Computed values

antiperovskite Ca3SnO in Pm-3m by r²SCAN+rVV10 → incompressibility 62 GPa
Rb2ZnO2 in Ibam, no. 72 by r²SCAN+rVV10 → incompressibility 48 GPa